Calculated properties

orthorhombic TiSi₂ (titanium disilicide) in Fddd, orthorhombic, Sc dissolved, chemical potentials bounded by the elemental phases or spontaneous vacancy formation, competing compounds not considered by RPBE on r2SCAN geometries (remark: the same calculation in r2SCAN missed its lab check; this route is in doubt) -> equilibrium activation energy Q for diffusion via Ti vacancies in the Ti-rich limit, measured from its lowest-energy site 7.81 eV, activation energy for Ti-vacancy-mediated diffusion at equilibrium under Si-rich conditions, referenced to the most stable site 5.83 eV
hexagonal Ti₅Si₃ (pentatitanium trisilicide) in P6₃/mcm, hexagonal, Cr dissolved, chemical potentials bounded by the elemental phases or spontaneous vacancy formation, competing compounds not considered by r2SCAN (remark: this method missed its lab check) -> equilibrium activation energy Q for diffusion via Ti vacancies in the Ti-rich limit, measured from its lowest-energy site 5.95 eV, activation energy for Ti-vacancy-mediated diffusion at equilibrium under Si-rich conditions, referenced to the most stable site 4.64 eV